We ran r2SCAN ΔSCF on r2SCAN+rVV10 geometries on a Si atom (bonded to H and 3 Cl, and to O of the surface) of intact adsorbed SiHCl3 on non-crystalline InGaZnO4 carrying 6.9 OH per nm² of surface (adsorbed at an areal density of 0.86/nm²) (remark: not checked against measurements; one small patch, and a learned potential made the glass; the surface is metastable, as it has a lower form; at best metastable, as a reacted form is lower; a bond of the surface opens) and found that its Si 2p3/2 CLS (ref. Si bonded to H and 3 Cl in SiHCl3 gas) is -2.26 eV, its initial-state part of the Si 2p3/2 shift (relative to Si bonded to H and 3 Cl in gaseous SiHCl3) is -0.69 eV and its final-state (screening) part of the Si 2p3/2 shift (relative to Si bonded to H and 3 Cl in gaseous SiHCl3) is -1.57 eV.
When a Si atom (bonded to 3 Cl and Si) of intact adsorbed Si2Cl6 on bare (100)-oriented silicon surface with asymmetric dimers in a primitive (2×2) pattern (adsorbed at an areal density of 0.85/nm²) is calculated with HSE06 ΔSCF on r2SCAN+rVV10 geometries (remark: not checked against measurements; at best metastable, as a reacted form is lower; less sure, as electrons probably drifted into a level that the hole pulls down), the Si 2p3/2 binding energy shift relative to Si bonded to 3 Cl and Si in gas-phase Si2Cl6 is -2.06 eV.
We ran RPBE ΔSCF on r2SCAN+rVV10 geometries on a Si atom (bonded to 2 N and 2 C) of intact adsorbed SiMe2(NMe2)2 on Ru(0001) surface with a 1/4 ML p(2×2) oxygen adlayer in hcp hollow sites (adsorbed at an areal density of 0.99/nm²) (remark: not checked against measurements; the hole is probably overscreened in this small cell) and found that its core-level Si 2p3/2 binding-energy shift (relative to Si bonded to 2 N and 2 C in gaseous SiMe2(NMe2)2, after adding the adsorbate-free surface's work function) is 0.24 eV.
When a Si atom (bonded to 2 H and 2 N, and to O of the surface) of intact adsorbed SiH2(NHtBu)2 on hydroxylated monoclinic HfO2(-111), with 2.3 terminal OH and 2.3 bridging OH per nm² (coverage 0.76 per nm²) is calculated with PBEsol ΔSCF on r2SCAN+rVV10 geometries (remark: not checked against measurements), the core-level Si 2p3/2 binding-energy shift (relative to Si bonded to 2 H and 2 N in gaseous SiH2(NHtBu)2) is -0.47 eV.
We ran PBEsol ΔSCF on r2SCAN+rVV10 geometries on a Si atom (bonded to O and 3 C) of intact adsorbed SiMe3(OMe) on (2×2) phase of fcc-site O on Ir(111) at 1/4 ML coverage (adsorbed at an areal density of 0.98/nm²) (remark: not checked against measurements; a bond of the surface opens) and found that its core-level Si 2p3/2 binding-energy shift (relative to Si bonded to O and 3 C in gaseous SiMe3(OMe), after adding the adsorbate-free surface's work function) is -0.05 eV.
We ran HSE06 ΔSCF on r2SCAN+rVV10 geometries on a Si atom (in C3H9Si; bonded to 3 C, and to O of the surface) of the adsorbed product of the step SiMe3(NMe2) → SiMe3* + NMe2* on clean α-Al2O3(0001) (adsorbed at an areal density of 0.73/nm²) (remark: not checked against measurements; the product may have lower forms) and found that its Si 2p3/2 binding energy shift with respect to Si bound to one N and 3 C in gaseous (dimethylamino)trimethylsilane is -0.49 eV.
We ran HSE06 ΔSCF on r2SCAN+rVV10 geometries on a Si atom (in C3H9Si; bonded to 3 C, and to N of the surface) of the adsorbed product of the step SiMe3(NMe2) → SiMe3* + NMe2* on bare (0001) β-Si3N4 (adsorbed at an areal density of 0.67/nm²) (remark: not checked against measurements; the surface is metastable, as it has a lower form; the product may have lower forms) and found that its Si 2p3/2 binding energy shift with respect to Si bound to one N and 3 C in gaseous (dimethylamino)trimethylsilane is 0.79 eV.
We ran RPBE ΔSCF on r2SCAN+rVV10 geometries on a Si atom (in ClH2Si; bonded to 2 H and Cl, and to Ti of the surface) of reacted SiH2Cl2 (split into ClH2Si (on Ti) and Cl (on Ti)) on TiN(100) (clean surface) (adsorbed at an areal density of 0.86/nm²) (remark: not checked against measurements; other products may be lower) and found that its binding-energy shift ΔE_B of the Si 2p3/2 level from that of Si bound to 2 H and 2 Cl in gaseous SiH2Cl2 after addition of the adsorbate-free surface's work function φ is -5.90 eV.
When a Si atom (in SiH2; bonded to 2 H, and to 2 O of the surface) of reacted SiH2I2 (split into SiH2 (on O) and 2 × I (on Mo)) on (110) surface of molybdenum with a 2×1 superstructure of oxygen in threefold hollows at half-monolayer coverage (adsorbed at an areal density of 0.89/nm²) is calculated with PBEsol ΔSCF on r2SCAN+rVV10 geometries (remark: not checked against measurements; other products may be lower), the binding-energy shift ΔE_B of the Si 2p3/2 level from that of Si bound to 2 H and 2 I in gaseous SiH2I2 after addition of the adsorbate-free surface's work function φ is -1.08 eV.
When a Si atom (in C4H11NSi; bonded to N and 2 C, and to O of the surface) of the adsorbed product of the step O-SiMe2(NMe2)* + H → O-SiMe2(NMeCH2)* + H2 (earlier: SiMe2(NMe2)2 binds at O-H and loses NMe2 as HNMe2) on α-cristobalite SiO2(101) with 4.9 single silanols per nm² (coverage 0.61 per nm²) is calculated with HSE06 ΔSCF on r2SCAN+rVV10 geometries (remark: not checked against measurements; the product may have lower forms), the Si 2p3/2 core-level shift relative to Si bonded to 2 N and 2 C in gas-phase SiMe2(NMe2)2 is 1.10 eV.
We ran PBEsol ΔSCF on r2SCAN+rVV10 geometries on a Si atom (in CH3Cl2Si; bonded to C and 2 Cl, and to Si of the surface) of reacted SiMeCl3 (split into CH3Cl2Si (on Ni and Si) and Cl (on Si)) on clean NiSi(010) surface (indexed in Pnma with b as the shortest axis) (adsorbed at an areal density of 0.89/nm²) (remark: not checked against measurements; the thin slab distorts; the surface is metastable, as it has a lower form; other products may be lower) and found that its core-level Si 2p3/2 binding-energy shift (relative to Si bonded to C and 3 Cl in gaseous SiMeCl3, after adding the adsorbate-free surface's work function) is -2.96 eV.
We ran RPBE ΔSCF on r2SCAN+rVV10 geometries on a Si atom (bonded to 2 F, and to Co and Si of the surface) of intact adsorbed SiF2 on clean CoSi2(111) with the surface stacking sequence Si/Co/Si (adsorbed at an areal density of 0.91/nm²) (remark: not checked against measurements) and found that its Si 2p3/2 CLS relative to Si coordinated to 2 F in an isolated SiF2 molecule, with the pre-adsorption surface work function added is -3.89 eV.